{"compound": "dissociative electron attachment to gas-phase SiHCl2I yielding H⁻ and SiCl2I", "method": "PBE0-D3(BJ)//ωB97X-D3(BJ)", "remark": "not checked against measurements", "thermodynamic threshold energy at 0 K [eV]": 2.96}
{"compound": "the gas-phase dissociative ionization e⁻ + TiCl3(OH) → TiCl2(OH)⁺ + Cl + 2 e⁻", "method": "r2SCAN-D4//ωB97X-D3(BJ)", "remark": "not checked against measurements", "thermodynamic threshold energy at 0 K [eV]": 12.44}
{"compound": "gas-phase dissociative ionization e⁻ + BMe2(OH2) → BMe(OH2) + CH3⁺ + 2 e⁻", "method": "ωB97M-V//ωB97X-D3(BJ)", "remark": "not checked against measurements; a ligand is only loosely held, with no true bond", "thermodynamic threshold energy at 0 K [eV]": 12.87}
{"compound": "electron-impact ion-pair formation from gas-phase RhFCl2 giving RhCl2⁺ and F⁻", "method": "PBE0-D3(BJ)//ωB97X-D3(BJ)", "remark": "not checked against measurements; a ground state's spin is unsure", "thermodynamic threshold energy at 0 K [eV]": 9.63}
{"compound": "dissociative attachment process e + InCl3(NH3) → Cl + InCl2(NH3)⁻ in the gas phase", "method": "CCSD(T)//ωB97X-D3(BJ)", "remark": "not checked against measurements", "thermodynamic threshold energy at 0 K [eV]": 1.29}
{"compound": "gas-phase AlH⁺ production via e⁻ + AlH(OSiH3) → AlH⁺ + SiH3O + 2e⁻", "method": "B2GP-PLYP-D3(BJ)//ωB97X-D3(BJ)", "remark": "not checked against measurements", "thermodynamic threshold energy at 0 K [eV]": 12.54}
{"compound": "gas-phase dissociative ionization e⁻ + HfH(iPr)3 → HfH(iPr)2 + iPr⁺ + 2 e⁻", "method": "r2SCAN-D4//ωB97X-D3(BJ)", "remark": "not checked against measurements", "thermodynamic threshold energy at 0 K [eV]": 10.37}
{"compound": "gas-phase ion-pair formation e⁻ + InF3(PMe3) → InF2(PMe3)⁺ + F⁻ + e⁻", "method": "r2SCAN-D4//ωB97X-D3(BJ)", "remark": "not checked against measurements", "thermodynamic threshold energy at 0 K [eV]": 8.11}
{"compound": "gas-phase dissociative ionization e⁻ + W(CO)5(NCMe) → W(CO)4(NCMe) + CO⁺ + 2 e⁻", "system": "NCMe: acetonitrile", "method": "r2SCAN-D4//ωB97X-D3(BJ)", "remark": "not checked against measurements", "thermodynamic threshold energy at 0 K [eV]": 15.78}
{"compound": "the gas-phase ion-pair formation e⁻ + AlBr3(CO) → AlBr2(CO)⁺ + Br⁻ + e⁻", "method": "ωB97M-V//ωB97X-D3(BJ)", "remark": "not checked against measurements", "thermodynamic threshold energy at 0 K [eV]": 7.90}
{"compound": "gas-phase dissociative ionization e⁻ + n-C3F7I → C2F5 + CF2I⁺ + 2 e⁻", "system": "parent molecule: heptafluoro-1-iodopropane", "method": "B2GP-PLYP-D3(BJ)//ωB97X-D3(BJ)", "remark": "this method's mean absolute error is over its lab check's limit", "thermodynamic threshold energy at 0 K [eV]": 11.66}
{"compound": "dissociative electron attachment to gas-phase TaHF4 yielding H⁻ and TaF4", "method": "ωB97M-V//ωB97X-D3(BJ)", "remark": "not checked against measurements", "thermodynamic threshold energy at 0 K [eV]": 2.14}